DFT results

Formula	System	Method	Remark	²H quadrupolar coupling constant (C_Q) [MHz]	Quadrupolar asymmetry
non-crystalline Ga-Zn oxide of metal composition Ga:Zn = 2:1	H atom (neighbours Ga at 1.64 Å (which has 4 O), Ga at 1.73 Å (4 O); nearest O at 2.33 and 2.53 Å) at an O vacancy holding one H (charge -1; as H on metal; the missing O was bonded to 3 Ga; nearest metals Ga at 1.5 Å, Ga at 2.0 Å, Zn at 2.7 Å, Ga at 2.8 Å and Zn at 3.4 Å)	DFT (r2SCAN)	such values missed their lab check, which had only other elements; a learned potential made the glass; metals trap two of the electrons	0.081	0.28
amorphous multicomponent oxide with In, Ga and Zn cations in a mole ratio of 1:3:2	H atom (neighbours Zn at 1.56 Å (which has 3 O), Ga at 1.92 Å (4 O); nearest O at 2.34 and 2.48 Å) at interstitial H (charge -1; as H on metal; nearest metals Zn at 1.6 Å, Ga at 1.9 Å, Ga at 2.7 Å, Zn at 2.7 Å and Zn at 3.6 Å)	HSE06 on r2SCAN geometries	such values missed their lab check, which had only other elements; a learned potential made the glass; usually not the lowest form at this charge	0.067	0.36
amorphous multicomponent oxide with In, Ga and Zn cations in a mole ratio of 5:1:6	H atom (of a hydroxyl; nearest O at 1.020 and 1.52 Å; its O has Zn at 2.05 Å (which has 4 O), In at 2.18 Å (6 O), In at 2.22 Å (5 O)) at interstitial H (charge +1; as a hydroxyl; nearest metals Zn at 2.2 Å, In at 2.5 Å, Zn at 2.5 Å, In at 2.5 Å and In at 2.6 Å)	LAK on r2SCAN geometries	such values missed their lab check, which had only other elements; a learned potential made the glass	0.136	0.08
non-crystalline Ga-Zn oxide of metal composition Ga:Zn = 5:1	H atom (neighbours Ga at 1.60 Å (which has 4 O), Zn at 2.05 Å (5 O); nearest O at 2.47 and 2.59 Å) at interstitial H (charge -1; as H on metal; nearest metals Ga at 1.6 Å, Zn at 2.0 Å, Ga at 3.1 Å, Zn at 3.1 Å and Zn at 3.2 Å)	LAK on r2SCAN geometries	such values missed their lab check, which had only other elements; a learned potential made the glass; usually not the lowest form at this charge; includes a lasting rearrangement of the glass	0.074	0.13
amorphous In-Ga oxide (In:Ga = 1:1)	H atom (of a hydroxyl; nearest O at 1.007 and 1.60 Å; its O has Ga at 1.92 Å (which has 4 O), In at 2.14 Å (5 O)) at interstitial H (charge -1; as a hydroxyl; nearest metals Ga at 2.3 Å, Ga at 2.5 Å, In at 2.5 Å, In at 3.2 Å and In at 3.2 Å)	HSE06 on r2SCAN geometries	such values missed their lab check, which had only other elements; a learned potential made the glass; metals trap two of the electrons, and in HSE06 such forms are almost never as stable as charge +1; includes a lasting rearrangement of the glass	0.171	0.18
non-crystalline In-Zn oxide of metal composition In:Zn = 2:1	H atom (neighbours In at 1.81 Å (which has 5 O), In at 1.82 Å (5 O); nearest O at 2.50 and 2.59 Å) at interstitial H (charge -1; as H on metal; nearest metals In at 1.8 Å, In at 1.8 Å, In at 3.2 Å, In at 3.5 Å and In at 3.6 Å)	HSE06 on r2SCAN geometries	such values missed their lab check, which had only other elements; a learned potential made the glass; usually not the lowest form at this charge; includes a lasting rearrangement of the glass	0.082	0.18
amorphous In-Ga oxide (In:Ga = 2:1)	H atom (neighbours Ga at 1.63 Å (which has 3 O), In at 1.95 Å (4 O); nearest O at 2.55 and 2.70 Å; H at 2.15 Å) at an O vacancy holding two H (charge 0; as two H on metals; the missing O was bonded to 2 In and 2 Ga; nearest metals Ga at 2.0 Å, Ga at 2.0 Å, In at 2.6 Å, In at 2.6 Å and Ga at 3.5 Å)	LAK on r2SCAN geometries	such values missed their lab check, which had only other elements; a learned potential made the glass	0.075	0.28
amorphous multicomponent oxide with In, Ga and Zn cations in a mole ratio of 3:2:1	H atom (neighbours In at 1.75 Å (which has 4 O), In at 1.88 Å (4 O); nearest O at 2.48 and 2.73 Å; H at 2.13 Å) at an O vacancy holding two H (charge 0; as two H on metals; the missing O was bonded to 3 In and 1 Ga; nearest metals In at 2.1 Å, Ga at 2.2 Å, In at 2.4 Å, In at 2.4 Å and Ga at 3.7 Å)	DFT (r2SCAN)	such values missed their lab check, which had only other elements; a learned potential made the glass	0.084	0.12
amorphous In-Zn oxide (In:Zn = 1:2)	H atom (neighbours Zn at 1.71 Å (which has 3 O), In at 1.96 Å (5 O); nearest O at 2.69 and 2.70 Å) at an O vacancy holding one H (charge -1; as H on metal; the missing O was bonded to 2 In and 2 Zn; nearest metals Zn at 1.9 Å, In at 2.1 Å, In at 2.3 Å, Zn at 2.7 Å and Zn at 3.2 Å)	LAK on r2SCAN geometries	such values missed their lab check, which had only other elements; a learned potential made the glass; it may ionize in a larger cell; metals trap two of the electrons, and in HSE06 such forms are almost never as stable as charge +1	0.068	0.06
amorphous multicomponent oxide with In, Ga and Zn cations in a mole ratio of 1:4:1	H atom (of a hydroxyl; nearest O at 1.008 and 1.56 Å; its O has Ga at 1.83 Å (which has 4 O), Zn at 2.01 Å (5 O)) at interstitial H (charge +1; as a hydroxyl; nearest metals Ga at 2.3 Å, Ga at 2.4 Å, Zn at 2.5 Å, Zn at 2.6 Å and Ga at 3.1 Å)	HSE06 on r2SCAN geometries	such values missed their lab check, which had only other elements; a learned potential made the glass	0.168	0.18
am-Ga₂O₃	H atom (of a hydroxyl; nearest O at 0.987 and 1.69 Å; its O has Ga at 1.89 Å (which has 5 O), Ga at 1.99 Å (4 O)) at interstitial H (charge -1; as a hydroxyl; nearest metals Ga at 2.4 Å, Ga at 2.5 Å, Ga at 2.7 Å, Ga at 2.7 Å and Ga at 2.8 Å)	HSE06 on r2SCAN geometries	such values missed their lab check, which had only other elements; a learned potential made the glass; metals trap two of the electrons	0.223	0.08
amorphous multicomponent oxide with In, Ga and Zn cations in a mole ratio of 1:1:4	H atom (of a hydroxyl; nearest O at 0.965 and 2.49 Å; its O has Zn at 1.93 Å (which has 4 O), In at 2.22 Å (7 O)) at interstitial H (charge -1; as a hydroxyl; nearest metals Zn at 2.5 Å, In at 2.6 Å, Zn at 2.9 Å, In at 2.9 Å and Zn at 3.4 Å)	LAK on r2SCAN geometries	such values missed their lab check, which had only other elements; a learned potential made the glass; metals trap two of the electrons, and in HSE06 such forms are almost never as stable as charge +1; includes a lasting rearrangement of the glass	0.306	0.07